DFT results

The reaction Zn* + 2 F* + 2 Si(CH3)3(OCH3)(g) → Zn vacancy + Zn(OCH3)2(g) + 2 SiF(CH3)3(g) at a top Zn atom (originally bonded to 4 F and 1 O) on fluorinated wurtzite ZnO(10-10) with 11.9 F/nm² (1.34 nm² cell) was studied in ωB97M-V//r2SCAN+rVV10 (remark: r2SCAN+rVV10 missed its lab check on which materials etch; the surface is metastable, as it has a lower form), where its ΔE_rxn per atom removed (overall reaction) equals 2.47 eV.

Within r2SCAN+rVV10, a free-standing ZrO2 slab (parent phase: polar orthorhombic Pca21, orientation: (001), cation layers: 4) (polar axis c, with 2 H2O taken up on each face and 1 × (H⁺ taken off on the positive face and H⁺ added on the negative face) per 27 Å² cell) (remark: not checked against measurements; sensitive to the arrangement of H; the k-mesh can miss a band edge) is found to have an ionization energy at the positive polar face of 6.06 eV, an ionisation energy I of the surface with negative bound charge of 5.66 eV, an E_ea (positively polarised face) of 1.65 eV, an electron affinity (negative polarization face) of 1.25 eV and a calculated bandgap energy (counting any surface states) of 4.4 eV.

CHCHC(ads) → CHC(ads) + CH(ads) on Ru(10-15) was studied in rev-vdW-DF2 (remark: not checked against measurements), where its reaction energy E_rxn, non-interacting separate adsorbates equals -0.38 eV.

Within HSE06 hybrid DFT, hafnium incorporated on the aluminum sublattice (HfAl) in monoclinic Al7BN8 (space group Cm) (an ordered alloy, on the 4b site with 4 N neighbours at a mean 1.90 Å) (remark: a lower state may be missing; this method missed its lab check) is found to have a max. stable charge state q of 1 e.

Within r2SCAN meta-GGA, an O atom (bonded to 1 Ga and 3 Zn; 3.36 Å from the defect) at interstitial H (charge -1; as a hydroxyl; nearest metals Zn at 2.5 Å, Ga at 2.5 Å, In at 2.6 Å, Zn at 2.6 Å and Zn at 2.9 Å) in amorphous In-Ga-Zn-O (In:Ga:Zn = 1:3:6) (remark: not checked against measurements; a learned potential made the glass; metals trap two of the electrons, and in HSE06 such forms are almost never as stable as charge +1; includes a lasting rearrangement of the glass; without the cell's charged background, about 0.2 eV higher per unit of positive charge; with the core hole its sign may differ) is found to have an initial-state O 1s core-level binding energy shift relative to the O average in the defect-free film of -0.13 eV and an initial-state O 1s core-level shift (CLS) from the same atom's binding energy in the pristine structure of -0.22 eV.

the aqueous ligand exchange reaction [TiOF2(OH)2]²⁻ + HF → [TiOF3(OH)]²⁻ + H2O was studied in PBE0-D3(BJ)/SMD//B3LYP-D4 with 12 explicit outer waters (remark: not checked against measurements, and ωB97M-V/SMD's mean absolute error on binding constants is 1.8 log units), where its logarithmic equilibrium constant log K at 25 °C equals 6.1.

the SiCl(NH2)2 + NH2 dissociation channel of the isolated SiCl(NH2)3 molecule was studied in PBE0-D3(BJ)//ωB97X-D3(BJ) (remark: not checked against measurements), where its dissociation energy at 0 K equals 4.56 eV.

substitutional N on the O site in amorphous Ga-Zn-O (Ga:Zn = 1:5) (at an O site originally bonded to Ga at 1.81 Å, Zn at 1.86 Å, Zn at 1.92 Å) was studied in HISS (remark: a learned potential made the glass; not checked against measurements, and a related check on crystals missed; a single hole may be bound too weakly; one site in one model; includes a lasting rearrangement of the glass), where its (+/0) level's depth below the conduction band minimum equals 1.06 eV and its (+/0) level relative to the valence band maximum equals 2.35 eV.

Within transition-state theory on r2SCAN-D4//ωB97M-V with Lindemann falloff, the gas-phase reaction Ru(CH2CHCH2)2(cod) → RuH(CH2CHCH2)(cod) + CH2CCH2 (cod: 1,5-cyclooctadiene) (remark: the same calculation in ωB97M-V missed its lab check on main-group rates; the saddle lies below the separated products; a bond opens before this saddle, over an unknown barrier) is found to have an upper bound on the rate constant as log10(k/s⁻¹), 300 °C, 100 Pa N2 of 0.7.

Ca-Ti co-doped h-BN-like GaN (16.7% Ca, 16.7% Ti of cation sites), constrained to be planar (stress-free, one quasi-random Ga32Ca8Ti8N48 cell) was studied in HSE06 on r2SCAN+rVV10 geometries (remark: this method missed its lab check), where its calculated bandgap energy (counting any defect levels) equals 2.0 eV.

Within LAK + Boltzmann transport with a constant relaxation time, tetragonal SrPdSn3 (space group I4mm) (r2SCAN structure) (remark: the same calculation in r2SCAN missed its lab check on Hall coefficients for a constant mean free path; a component's sign depends on the scattering that is assumed) is found to have a normal Hall coefficient at 295 K (low field along a, negative for n-type conduction) of 3.33 ×10⁻¹⁰ m³/C, an ordinary Hall coefficient R_0 in the low-field limit (T = 295 K, H ∥ c, negative for electrons) of 5.36 ×10⁻¹⁰ m³/C and an orientation-averaged normal Hall coefficient at 295 K (low field, negative for n-type conduction) of 4.00 ×10⁻¹⁰ m³/C.

The etch step (*O)3GeF + HF(g) + H2O(g) → (*O)2GeF2 + *OH + H2O(g) (HF breaking the Ge-O back bond, with H2O as the proton's relay; Ge in place of the reacting Si atom) on (101)-oriented α-cristobalite SiO2 with 4.9 single surface silanol groups per square nanometer (1.63 nm² cell) was studied in r2SCAN+rVV10 (remark: the saddle covers only a later part of the step), where its Ge-F distance at the transition state (a bond that the reaction forms) equals 1.74 Å, its O-H distance at the transition state (a bond that the reaction forms, shorter of two) equals 0.96 Å, its O-H distance at the transition state (a bond that the reaction forms, longer of two) equals 1.00 Å, its fluorine–hydrogen separation in the transition state for the bond that breaks equals 2.02 Å, its oxygen–hydrogen separation in the transition state for the bond that breaks equals 1.74 Å and its germanium–oxygen separation in the transition state for the bond that breaks equals 2.19 Å.

the reaction Mo(NH)Br2* → MoBr2* + NH* on Mo/N-terminated β-Mo2N(001) was studied in harmonic transition-state theory on rev-vdW-DF2 (remark: this method missed its lab check on barriers; the saddle has no imaginary mode on a rigid slab), where its log10(k_1/s⁻¹), forward step, T = 200 °C equals 6.0, its log10(k_1/s⁻¹), forward step, T = 300 °C equals 7.3, its log10(k_1/s⁻¹), forward step, T = 400 °C equals 8.2 and its lg(k_rev/s⁻¹) at 300 °C, site-normalised, unit coverages equals 4.8.

gaseous WCl3Br2 (name: dibromotrichlorotungsten) was studied in ωB97X-D3(BJ), where its minimum center–ligand bond length r(W–Cl) equals 2.216 Å, its maximum centre-to-ligand W–Cl distance equals 2.295 Å, its tungsten–bromine distance (centre to ligand) equals 2.381 Å, its θ_Br-W-Br equals 118 degrees, its smallest Br–W–Cl bond angle equals 89 degrees and its ∠(Br–W–Cl)_max equals 121 degrees.

Within transition-state theory with Eckart tunneling on ωB97M-V//ωB97X-D3(BJ), the gas-phase reaction CH3C(O)OH + cyclo[OSiH2OSiH2OSiH2] → CH3C(O)OSiH2OSiH2OSiH2OH (second reactant: a molecular model of a siloxane ring of three Si; surface modeled: silica) (remark: not checked against measurements) is found to have a log10 k_HPL at 100 °C (k in cm³/molecule/s) of -22.6, a log10 k_HPL at 200 °C (k in cm³/molecule/s) of -21.0, a log10 k_HPL at 300 °C (k in cm³/molecule/s) of -19.9 and a log10 k_HPL at 400 °C (k in cm³/molecule/s) of -19.1.

Within r2SCAN meta-GGA, an O atom (bonded to 2 Ga and 1 Zn; 3.28 Å from the defect) (the lower in coupling of 2 such) at interstitial H (charge -1; as a hydroxyl; nearest metals Ga at 2.4 Å, Zn at 2.5 Å, Zn at 2.5 Å, Ga at 2.8 Å and In at 3.0 Å) in amorphous In-Ga-Zn-O (In:Ga:Zn = 1:4:1) (remark: such values missed their lab check; a learned potential made the glass; it may ionize in a larger cell; metals trap two of the electrons, and in HSE06 such forms are almost never as stable as charge +1; the sign means little, as η is near 1) is found to have a ¹⁷O C_Q of -4.45 MHz and an electric-field-gradient (EFG) asymmetry η of 0.96.

Within DD-RSH-CAM, Cr on Mo's site in 2H-MoS2 (space group P63/mmc) (remark: this method missed its lab check on levels) is found to have a zero-phonon line (ZPL) for hole capture at q = -1 of 0.77 eV, a structural relaxation energy after a defect of charge -1 captures a hole of 0.12 eV, a mean phonon energy E_ph for capture of a hole by the -1 charge state of 27 meV, a S (Huang–Rhys, lower bound) for h⁺ capture at q = -1 of 4.4, a classical energy barrier for hole capture by multiphonon emission at charge -1 of 0.91 eV and a PL band maximum ħω_max for radiative capture of a VBM hole in charge state -1 of 0.65 eV.

(2,4-dimethylpentadienyl)(ethylcyclopentadienyl)ruthenium adsorbed on amorphous Si3N4 with 4.3 NH2 and 4.3 NH per nm² (coverage 0.86 per nm², intact) was studied in HSE06-D3//r2SCAN+rVV10 (remark: not checked against measurements; one small patch, and a learned potential made the glass; the surface is metastable, as it has a lower form), where its E_ad (negative values indicate attraction to the surface) equals -1.09 eV.

Within ωB97M-V/SMD//B3LYP-D4 with no outer waters, aqueous [Fe(NH3)6]³⁺ (octahedral, doublet) is found to have a net atomic charge of iron from intrinsic atomic orbitals of 1.37 e, an IAO fragment charge averaged over the NH3 ligands of 0.27 e, a maximum hydrogen IAO charge of 0.352 e and an atomic spin population of iron of 1.10.

Within rev-vdW-DF2, the reaction Nb(CH3O)2* + H* → Nb(CH3O)* + CH3OH* on Si-terminated NbSi2(10-12) (remark: this method puts whole depositions too far uphill) is found to have a reaction energy E_rxn, non-interacting separate adsorbates of 0.98 eV.

A hydroxyl's H at an O vacancy holding two H (charge +2) in amorphous In-Ga-Zn oxide (In:Ga:Zn = 5:1:6) was studied in HSE06 on r2SCAN geometries (remark: such values missed their lab check, which had only other elements; a learned potential made the glass; some sites include a lasting rearrangement of the glass), where its avg. absolute ²H QCC (C_Q, 4 sites) equals 0.155 MHz, its minimum magnitude of the ²H quadrupolar coupling constant C_Q over 4 sites equals 0.112 MHz, its largest absolute ²H quadrupole coupling constant C_Q among 4 sites equals 0.180 MHz and its ²H NQCC (C_Q) magnitude scatter (1σ, N = 4 sites) equals 0.030 MHz.

Within PBE0-D3(BJ), the gas-phase reaction Rh(EtCp)(chd) → Rh(cyclo[CH2CHCHCHCHCH]) + EtCpH (EtCpH: 1-ethylcyclopentadiene, chd: 1,3-cyclohexadiene) (remark: not checked against measurements; a ground state's spin is unsure) is found to have a ΔH_rxn at 298 K of 351.8 kJ mol⁻¹ and an entropy of reaction at 298 K and 1 bar of 205 J/(mol K).

Within PBEsol on HSE06 geometries, indium incorporated on the hafnium sublattice (InHf) in monoclinic HfO2 (space group P2_1/c) (charge +1, spin 1, about C1 symmetry, nucleus: Hf with 7 O at 2.07 to 2.19 Å, 3.7 Å from the atom with the most spin) (remark: a lower, rearranged state exists) is found to have a spin-up minus spin-down electron count in the atom's Voronoi cell of -0.013 electrons.

Within r2SCAN-D4/SMD//B3LYP-D4, Si-O bond breaking by F⁻ in the water-solvated Si(CH3)(OH)2-OSiH3 cluster model of a low-dielectric-constant organosilicate (3 further explicit waters, etchant at 1 mol/L, associative path) (remark: this method missed its lab check; the change with temperature is unreliable) is found to have a lg(k/s⁻¹) per bond from Eyring theory at 80 °C and c(etchant) = 1 mol/L of 2.7.

Within transition-state theory on ωB97M-V//PBE0-D3(BJ), the gas-phase reaction Pb(NEtMe)2 → PbH(NEtMe) + MeN=CHMe (remark: not checked against measurements) is found to have a log10 of the high-pressure-limit rate constant in s⁻¹ at 200 °C of 0.8, a log10 of the high-pressure-limit rate constant in s⁻¹ at 300 °C of 3.1 and a log10 of the high-pressure-limit rate constant in s⁻¹ at 400 °C of 4.7.

gaseous Ir(NMe2) (name: (dimethylamido)iridium) was studied in binary-encounter-Bethe (BEB) theory on Hartree-Fock orbitals with an ωB97M-V threshold (remark: not checked against measurements; Hartree-Fock's electronic state may differ from DFT's), where its Maxwellian-averaged ionization rate coefficient at an electron temperature of 2 eV equals 8.3e-16 m³/s, its Maxwellian-averaged ionization rate coefficient at an electron temperature of 3 eV equals 4.9e-15 m³/s, its Maxwellian-averaged ionization rate coefficient at an electron temperature of 5 eV equals 2.5e-14 m³/s and its Maxwellian-averaged ionization rate coefficient at an electron temperature of 10 eV equals 1.1e-13 m³/s.

MoO(CH3)Cl3 adsorbed on Mo(321) was studied in optB88-vdW//rev-vdW-DF2 (remark: the same calculation in rev-vdW-DF2 missed its lab check; some starts fell apart, so it may be short-lived), where its formation energy w.r.t. Mo(s) + CH4(g) + HCl(g) + H2O(g) + H2(g) equals -6.43 eV.

Within PBE0-D3(BJ)//ωB97X-D3(BJ), gaseous Nb(NtBu)H2 (name: (tert-butylimido)dihydridoniobium) (remark: not checked against measurements; a ground state's spin is unsure) is found to have an adiabatic IE with rearrangement upon ionization of 6.83 eV.

Within optB86b-vdW on r2SCAN geometries, cobalt incorporated on the phosphorus sublattice (CoP) in hexagonal MoP (space group P-6m2) is found to have an atomic magnetic moment of cobalt of 0.91 μ_B.

Within HSE06 hybrid DFT, a peroxide O-O bond arising from self-trapping of holes (net charge +2) in the amorphous In2O3 network (on atoms within a few Å of an O site at the top of the valence band, originally bonded to In at 2.06 Å, In at 2.12 Å, In at 2.35 Å) (remark: a learned potential made the glass; not checked against measurements, and a related check on crystals missed; a single hole may be bound too weakly; one site in one model) is found to have an effective electron correlation energy (U) of -0.99 eV.

a ligand-exchange intermediate for RhCl3(g) + Al(C2H5)3(g) → Rh(C2H5)Cl2(g) + Al(C2H5)2Cl(g) (singlet, with both the old and the new bonds) was studied in PW6B95-D3(BJ)//ωB97X-D3(BJ) (remark: not checked against measurements; a ground state's spin is unsure), where its H − H(separated reactants) at 298 K equals -312.1 kJ mol⁻¹.

Within r2SCAN + Boltzmann transport with a constant mean free path, rhombohedral NiTe (space group R-3m) (r2SCAN structure) (remark: this method missed its lab check; without dispersion, so weakly bound layers or chains may lie too far apart) is found to have a normal Hall coefficient at 295 K (low field along a, negative for n-type conduction) of 1.56 ×10⁻¹⁰ m³/C, an ordinary Hall coefficient R_0 in the low-field limit (T = 295 K, H ∥ c, negative for electrons) of 2.35 ×10⁻¹⁰ m³/C and an orientation-averaged normal Hall coefficient at 295 K (low field, negative for n-type conduction) of 1.82 ×10⁻¹⁰ m³/C.